crystal; symmetry; case; theory; film n at 248 nm; Im(ñ) of the film at 248 nm
DyFeO3 orthoferrite; -; gap: own, wavelength: 248, period: 100, width: 30, height: 150; r2SCAN+U, with independent particles; 1.98; 0.80
Y2Fe2Si2C; C2/m; gap: HSE06, wavelength: 248, period: 100, width: 30, height: 150; PBEsol, with independent particles; 2.26; 2.09
Ti5Ga3O; P63/mcm; gap: HSE06, wavelength: 248, period: 100, width: 30, height: 150; PBEsol, with independent particles; 2.15; 1.87
Mn2Pt9Sb; P4/mmm; gap: HSE06, wavelength: 248, period: 100, width: 30, height: 150; r2SCAN, with independent particles; 1.44; 2.30